DFT results

Task: estimate the r2SCAN+SOC result for Fr<sub>3</sub>Lu<sub>2</sub>S<sub>6</sub>Y (C2/m, #12) (remark: doubtful).
Answer: m<sub>e</sub>* 0.44 m_e

Task: estimate the r2SCAN meta-GGA result for BiS<sub>6</sub>Sc<sub>3</sub> (P2<sub>1</sub>/m, #11).
Answer: m<sub>e</sub>* 1.20 m_e

Task: estimate the rev-vdW-DF2 result for MgGeN2 (I-42d).
Answer: m<sub>e</sub>* 0.24 m_e

Task: estimate the r2SCAN+rVV10 result for a free-standing 2D crystal of S<sub>4</sub>ScTl<sub>5</sub> (C2/m, #12) (2-layer slab).
Answer: m<sub>e</sub>* 0.36 m_e

Q: What does r2SCAN meta-GGA give for In2Ga2Al2AsSb5 (P1)?
A: The m<sub>e</sub>* is 0.05 m_e.

Task: estimate the rVV10 result for a free-standing 2D crystal of Mo<sub>3</sub>S<sub>2</sub>Se<sub>4</sub> (Cm, #8) (1-layer slab).
Answer: m<sub>e</sub>* 0.56 m_e

Q: What does vdW-DF2 give for BaBr<sub>2</sub>H (Pm, #6)?
A: The m<sub>e</sub>* is 0.58 m_e.

Q: What does BEEF-vdW give for NiSiO3 (C2/c) (remark: doubtful)?
A: The m<sub>e</sub>* is 8.49 m_e.

Q: What does optB88-vdW give for a sheet of SbAt3 (R-3) (1 layer)?
A: The m<sub>e</sub>* is 0.28 m_e.

Task: estimate the rev-vdW-DF2 result for a free-standing 2D crystal of PtSe<sub>4</sub>Sn (C2/m, #12) (3-layer slab).
Answer: m<sub>e</sub>* 0.43 m_e

Task: estimate the r2SCAN+D4 result for Mg2Cd3S3Se2 (R3m).
Answer: m<sub>e</sub>* 0.19 m_e

Task: estimate the AM05 result for PbSn4S5 (I4).
Answer: m<sub>e</sub>* 0.19 m_e